Calculated properties

formula; symmetry; theory; energy difference between the n-type and p-type doping limits [eV]
KGaP2; P212121; derived from HSE06, and from the study of doping limits (r2SCAN, against HSE06's band edges); 1.90
Li3Ga4AsTe6; #146; derived from HSE06, and from the study of doping limits (r2SCAN, against HSE06's band edges); 0.96
Rb2Zn3Sn2S8; #66; derived from HSE06, and from the study of doping limits (r2SCAN, against HSE06's band edges); 0.51
Zn4PtO6; #71; derived from HSE06, and from the study of doping limits (r2SCAN, against HSE06's band edges); 0.02
Zn2GeSiAs4; #82; derived from HSE06, and from the study of doping limits (r2SCAN, against HSE06's band edges); 1.42
Mg2SiTe4; I-4; derived from HSE06, and from the study of doping limits (r2SCAN+rVV10, against HSE06's band edges); 1.27
ZnSc4Ga2GeS12; #4; derived from HSE06, and from the study of doping limits (r2SCAN, against HSE06's band edges); 0.71
LiMgGa3SiTe2Se6; P1; derived from HSE06, and from the study of doping limits (r2SCAN+rVV10, against HSE06's band edges); 0.43
ScSbSe3; R3m; derived from HSE06, and from the study of doping limits (r2SCAN+rVV10, against HSE06's band edges); 0.89
indium(II) sulfide; #139; derived from HSE06, and from the study of doping limits (r2SCAN, against HSE06's band edges); 0.91
Al2Si34C35O; Pm; derived from HSE06, and from the study of doping limits (r2SCAN, against HSE06's band edges); 0.79
Zn3Ga10Ge3P16; #218; derived from HSE06, and from the study of doping limits (r2SCAN, against HSE06's band edges); 1.15
Mg8ZnSe9; P3m1; derived from HSE06, and from the study of doping limits (r2SCAN+rVV10, against HSE06's band edges); 1.60
Zn2PCl; #122; derived from HSE06, and from the study of doping limits (r2SCAN, against HSE06's band edges); 1.09
CaMg7Si8As16; #1; derived from HSE06, and from the study of doping limits (r2SCAN, against HSE06's band edges); 0.39
Li2HgSiTe2S2; C2; derived from HSE06, and from the study of doping limits (r2SCAN, against HSE06's band edges); 0.47